Computed values

Task: estimate the RPBE//rev-vdW-DF2 result for the CH3CH(CH2)NC* + O* → CH3C(CH2)NC* + OH* step on the (111) surface of Ni (remark: not checked against measurements).
Answer: reaction energy (each species adsorbed separately) 0.19 eV

Q: What does DD-PBE0 on HSE06 geometries give for a vacancy of Zr in ZrSiO4 [I41/amd] (charge -3, spin 1/2, about Cs symmetry, nucleus: Zr with 8 O at 1.97 to 2.38 Å, 2.37 Å from the atom with the most spin) (remark: this charge is never the stable one; the state is in doubt; the isotropic part lacks core polarization)?
A: The axial ⁹¹Zr hyperfine coupling b (A∥ = a + 2b) is 0.35 MHz.

Task: estimate the r2SCAN result for Cl on O's site next to N on O's site in beta-Ga2O3 [C2/m] (in its lowest form at each charge) (remark: the supercell may bias an open shell's anisotropy; not checked against measurements).
Answer: slope of the formation energy with tensile biaxial strain in the (001) plane (charge +1, Fermi level at the valence band top) -174 meV/% and slope of the formation energy with tensile strain under uniaxial stress along [100] (charge +1, Fermi level at the valence band top) -26 meV/%

Task: estimate the LAK ΔSCF on r2SCAN geometries result for a random atom in In-Ga-Zn oxide (amorphous, 3:1:1 metal atomic ratio) (no defects introduced) (remark: not checked against measurements; a learned potential made the glass).
Answer: scatter (1σ) of the core-level Zn 2p binding-energy shift (over 8 sites) 0.13 eV

Q: What does r2SCAN+rVV10//rev-vdW-DF2 give for the elementary step TiF2* + * → TiF* + F* on Al3Ti(110) with Al termination (remark: this method puts whole depositions too far uphill)?
A: The reaction energy (each species adsorbed separately) is 0.54 eV.

Task: estimate the B2GP-PLYP-D3(BJ)//ωB97X-D3(BJ) result for gaseous IrO3 (name: iridium trioxide) (remark: not checked against measurements; the double hybrid and the other functionals disagree; spin-contaminated).
Answer: vertical ionization energy 9.21 eV and adiabatic ionization energy 9.27 eV

Q: What does HSE06 on r2SCAN geometries give for an O atom (bonded to 2 In, 1 Ga and 1 Zn; to 1 In, 1 Ga and 1 Zn without the defect; 2.69 Å from the defect) at an O vacancy (charge +2; the missing O was bonded to 2 In, 1 Ga and 1 Zn; nearest metals In at 2.2 Å, Ga at 2.3 Å, In at 2.3 Å, Zn at 2.9 Å and Zn at 3.4 Å) in In-Ga-Zn oxide (amorphous, 2:1:3 metal atomic ratio) (remark: such values missed their lab check; a learned potential made the glass; includes a lasting rearrangement of the glass)?
A: The quadrupole coupling C_Q of ¹⁷O is 1.64 MHz.

Task: estimate the rev-vdW-DF2 result for an ordered monolayer of the phosphonic acid C12H11O3P (R-PO(OH)2 → RPO3H* + H*, R = biphenyl-4-yl, H* on a surface anion) on bare α-Al2O3(0001) (remark: this kind of calculation missed its lab check; at one density or more, protons moved, so the layer isn't quite the equation's product; at one density or more, includes a rearrangement of the surface).
Answer: packing density with the lowest energy per molecule (out of 2.56, 3.41 and 5.11) 2.56 molecules/nm²

Task: estimate the PBEsol result for polar orthorhombic (Pca21) Hf0.5Zr0.5O2 with Al on 6.25% of the cation sites, compensating vacancies on 1.56% of the O sites and uncompensated vacancies on 3.12% of the O sites (stress-free, one quasi-random Hf15Zr15Al2O61 cell, uniform polarization reversal through the tetragonal structure) (remark: the same calculation in r2SCAN+rVV10 missed its lab check; real films switch at far lower fields).
Answer: intrinsic coercive field from the path's steepest slope (forward) 11.3 MV/cm and intrinsic coercive field from the path's steepest slope (backward) 4.2 MV/cm

Q: What does transition-state theory on optB88-vdW//r2SCAN+rVV10 give for the reaction Ru(EtCp)2 → C14H17Ru* + H* (by C-H scission, with the H going to the surface's O; Ru(EtCp)2 = bis(ethylcyclopentadienyl)ruthenium) on Ru(0001), with a quarter layer of O in hcp hollows (2×2) (1.01 nm² cell, gas at 10 Pa) (remark: r2SCAN+rVV10 missed its lab check on sticking probabilities; a higher saddle may lie on the way; crowded by its periodic images; the saddle covers only part of the step; with estimated vibrations)?
A: The log10 of the rate constant of the reaction from the adsorbed state in s⁻¹ (250 °C) is 7.6.

Task: estimate the PBEsol result for the band of the rock of CH3 bonded to N (the 3rd highest in wavenumber of 4 such; 4 modes per cell) at the reacting site after the step N-H* + HfCp(NMe2)3 → N-Hf(C5H5)(NMe2)2* + HNMe2 on NH2/NH-terminated β-Si3N4(0001) (6.0 NH2 nm⁻², 6.0 NH nm⁻²) (cell area 1.5 nm²) (remark: such values missed their lab check in r2SCAN+rVV10; the product may have lower forms).
Answer: harmonic wavenumber (intensity-weighted mean) 1034 cm-1

Q: What does r2SCAN+rVV10 give for the etch step (*Ge)(*Si)SiF2 + HF(g) + H2O(g) → (*Si)SiF3 + *GeH + H2O(g) (HF breaking the Si-Ge back bond, with H2O as the proton's relay; once the site has reacted with 1 HF) on Si0.5Ge0.5(100)-(2×1), with one H on each dimer atom (Si site with initial bonds d(Si–F) = 1.60 and 1.60 Å, d(Si–Si) = 2.35 Å, d(Si–Ge) = 2.38 Å, A_cell = 1.22 nm²) (remark: one random arrangement of the alloy)?
A: The lower bound on the transition state's imaginary frequency is 99 cm-1.

Task: estimate the r2SCAN result for wz-Al0.75Sc0.25N with a cation-site Ga concentration of 16.7% ((0001) film, biaxial strain ε = 0%, one quasi-random cation arrangement in an Al28Sc12Ga8N48 cell) (remark: not checked against measurements).
Answer: static permittivity perpendicular to c (at fixed strain) 9.38 and static permittivity along c (at fixed strain) 12.02

Task: estimate the rev-vdW-DF2 result for CH3C adsorbed on Al-terminated θ-CuAl2(001) (surface cell area 1.46 nm²) (remark: the surface itself rearranges).
Answer: work function (8.9 per nm²) 3.81 eV, mean Bader charge per adsorbate (8.9 per nm²) -1.97 e, work function (9.6 per nm²) 3.92 eV, mean Bader charge per adsorbate (9.6 per nm²) -1.97 e, work function (10.9 per nm²) 3.86 eV and mean Bader charge per adsorbate (10.9 per nm²) -1.97 e

Q: What does LAK on r2SCAN geometries give for an In atom (bonded to 7 O at 2.05 to 2.55 Å) in amorphous In-Ga-Zn oxide (In:Ga:Zn = 4:1:1) (defect-free, quenched sample 3) (remark: such values missed their lab check, which had only other elements; a learned potential made the glass)?
A: The quadrupole coupling C_Q of ¹¹⁵In is -323 MHz.

Task: estimate the ωB97M-V//ωB97X-D3(BJ) result for the gas-phase dissociation NiCl2(OMe2)⁻ (in loosely held pieces) → NiCl(OMe2) + Cl⁻ (remark: not checked against measurements).
Answer: dissociation energy at 0 K 2.06 eV

Task: estimate the LDA result for an antiparallel HfSe2 homobilayer switching from AbC AcB to AbC BaC stacking by interlayer sliding (ε_biaxial = -2%, registry given bottom first, anions in caps) (remark: not checked against measurements; rough, as the gap is nearly or fully closed).
Answer: change in the electrostatic potential step (vacuum above minus below) -48.6 mV, switchable 2D polarization (half the magnitude of the change in the vertical dipole per area) 0.215 pC/m, sliding barrier 11.70 meV per unit cell, sliding barrier per area 1.042 meV/Å² and peak interlayer shear stress 256 MPa

Task: estimate the LDA on r2SCAN+rVV10 geometries result for a free-standing (100) slab of polar orthorhombic (Pca21) ZrO2 with 6 cation layers (polar axis c, 1×2 cell, bare, doped with 1 Ti for Zr per 51 Å² cell, dopants in the second cation layer) (remark: the same calculation in r2SCAN+rVV10 missed its lab check; the doped film is only metastable; includes the doped film's leaving its phase with the dopants in the middle).
Answer: segregation energy from the film's middle (negative if favorable) 0.469 eV per Ti

Task: estimate the HSE06 result for complex of one oxygen vacancy and 2 hydrogen atoms near the a-HfO2/a-In2O3 interface (1.0 Å deep in a-HfO2, measured from interface 1) (remark: one site in one model; the passivant doesn't stay bonded at the defect).
Answer: net spin moment (charge state +4) 0.00 μB

Task: estimate the r2SCAN+rVV10//rev-vdW-DF2 result for the reaction C2H6* → 2 CH3* on Si-terminated tetragonal MoSi2(112) (remark: not checked against measurements).
Answer: reaction energy (each species adsorbed separately) -1.47 eV

Task: estimate the scalar-relativistic Hartree-Fock result for a neutral Kr atom interacting with a neutral Hf atom in vacuum (most stable electronic state found, E = 0 for the dissociated atoms) (remark: not checked against measurements; lacks spin-orbit coupling, which matters here).
Answer: interaction energy (1.1 Å apart) 147.8 eV, interaction energy (1.2 Å apart) 100.5 eV, interaction energy (1.3 Å apart) 69.02 eV, interaction energy (1.4 Å apart) 48.10 eV, interaction energy (1.5 Å apart) 33.94 eV and interaction energy (1.6 Å apart) 24.10 eV

Q: What does LAK give for orthorhombic YRuSi [No. 62] (r²SCAN geometry, b < a < c setting)?
A: The ballistic conductance per area (across the (001) plane) is 0.432 ×10¹⁵ S/m², the ballistic conductance per area (across the (100) plane) is 0.306 ×10¹⁵ S/m², the ballistic conductance per area (across the (010) plane) is 0.542 ×10¹⁵ S/m², the ballistic conductance per area (across the (110) plane) is 0.488 ×10¹⁵ S/m², the ballistic conductance per area (across the (101) plane) is 0.372 ×10¹⁵ S/m² and the ballistic conductance per area (across the (011) plane) is 0.521 ×10¹⁵ S/m².

Q: What does HSE06 on r2SCAN+rVV10 geometries give for the 180° domain wall on (11-20) in wurtzite AlN (the armchair inversion boundary, at +2% biaxial strain across the polar axis) (remark: not checked against measurements)?
A: The wall energy is 260.4 mJ/m² and the barrier for the whole wall to move one step is 244.3 mJ/m².

Task: estimate the r2SCAN + Landauer transport result for the rocksalt-TiC(001)/fcc-Rh(111) interface (layers listed bottom to top, 10:15 commensurate supercell, up to 1% strain, close-packed directions misaligned by 4° between successive crystals) (remark: this method missed its lab check on sharp joins of pure metals; an idealized interface; it has moments that may be an artifact).
Answer: specific resistance 3.50 fΩ m², mean electron reflection probability (incident from the lower TiC) 38.9 %, mean electron reflection probability (incident from the upper Rh) 91.6 % and Landauer conductance per area 0.1863 ×10¹⁵ S/m²